We ran PBEsol+DMFT on the (010) surface of MnFe2Ga (Immm) (10.0 Å film) and found that its highest long-lived on-site d-electron moment in the paramagnetic (PM) phase is 3.894 μ_B and its instantaneous d-shell moment (maximum over sites) is 3.978 μ_B.